Computed values

crystal, symmetry, case, method, remark, defect formation enthalpy ΔHf [eV]
tetragonal YbCoIn5, P4/mmm, "neutral indium vacancy (11-fold site), relative to the pure elements, supercell of 28 atoms", TM, doubtful: it includes the strain energy of another functional's geometry, 1.8
K2RuF2Cl4, C2/m, "neutral Ru vacancy, 36-atom cell, from the pure elements", r2SCAN, -, 7.9
monoclinic Na2ZnO2, P2_1/c, "neutral sodium vacancy (site 2 of 2), relative to the pure elements, supercell of 40 atoms", r2SCAN, -, 3.2
tetragonal YPd9In2, P4/mmm, "neutral yttrium on the indium site, relative to the pure elements, supercell of 24 atoms", r2SCAN, -, -1.7
tetragonal HfZr6In, P4/mmm, "neutral indium vacancy, relative to the pure elements, supercell of 32 atoms", PBEsol, -, 3.4
rhombohedral HfSeH2, R3m, "neutral hafnium vacancy, relative to the pure elements, supercell of 32 atoms", BLYP, doubtful: it includes the strain energy of another functional's geometry, 5.5
In3Ga4AlAs8, Amm2, "neutral Ga vacancy, 32-atom cell, from the pure elements", PET-OMat-S (machine-learned potential), -, 2.9
Ga2Al2AsSb3, Pm, "neutral Ga vacancy (site 2 of 4), 32-atom cell, from the pure elements", HSE06, doubtful: it includes the strain energy of another functional's geometry, 3.0
NiCu15, P-6m2, "neutral Cu vacancy (site 1 of 5), 48-atom cell, Cu-rich", r2SCAN, -, 1.1
CdIn2GeN4, I-42m, "neutral N vacancy, 32-atom cell, from the pure elements", PET-OMat-S (machine-learned potential), -, 1.2
cubic NaMgIrH6, F-43m, "neutral sodium on the magnesium site, relative to the pure elements, supercell of 36 atoms", HSE06, doubtful: it includes the strain energy of another functional's geometry, 2.9
hexagonal SrIr6SiAs3, P-6m2, "neutral iridium vacancy (10-fold site), relative to the pure elements, supercell of 33 atoms", SCAN+rVV10, doubtful: it includes the strain energy of another functional's geometry, 0.6
monoclinic In3GaAl2P6, Pm, "neutral phosphorus vacancy (site 6 of 6), relative to the pure elements, supercell of 24 atoms", PBEsol, doubtful, 3.4
rhombohedral Ta2V3Ni, R-3m, "neutral vanadium vacancy, relative to the pure elements, supercell of 24 atoms", PBEsol, -, 2.5
rhombohedral Ba4SSe3, R-3m, "neutral selenium on the sulfur site, relative to the pure elements, supercell of 32 atoms", r2SCAN+rVV10, -, 0.2
TlCoB2O6, R-3, "neutral O vacancy, 30-atom cell, from the pure elements", PBEsol, doubtful, 3.8
rhombohedral NaICl2, R-3m, "neutral sodium vacancy, relative to the pure elements, supercell of 28 atoms", SCAN+rVV10, doubtful: it includes the strain energy of another functional's geometry, 3.8
tetragonal FeZrAs2, P4/nmm, "neutral zirconium on the iron site, relative to the pure elements, supercell of 32 atoms", r2SCAN, -, 1.0
trigonal Cd2Zn6S5Se3, P3m1, "neutral zinc interstitial, relative to the pure elements, supercell of 48 atoms", PBEsol, "doubtful: the cells may differ in a second way, such as a distortion that only some of them made, so their differences needn't come from the stated change", 2.6
tetragonal Mg5GaSn, P4/mmm, "neutral gallium on the tin site, relative to the pure elements, supercell of 28 atoms", optB88-vdW, doubtful: it includes the strain energy of another functional's geometry, 0.1
BaCaZnTe3, Cmcm, "neutral Ba vacancy, 36-atom cell, from the pure elements", r2SCAN+rVV10, doubtful: it includes the strain energy of another functional's geometry, 6.3
tetragonal CaCu2Al2, P4/nmm, "neutral aluminum vacancy (5-fold site), relative to the pure elements, supercell of 30 atoms", PET-MAD-S 1.6 (machine-learned potential), -, 1.3
NaZnSO4F, C2/c, "neutral S vacancy, 32-atom cell, from the pure elements", LDA, doubtful: it includes the strain energy of another functional's geometry, 14.2
tetragonal HfTi2C3, I4/mmm, "neutral carbon vacancy (next to 4 Hf and 2 Ti), relative to the pure elements, supercell of 30 atoms", PET-OMAD-S (machine-learned potential), -, 0.9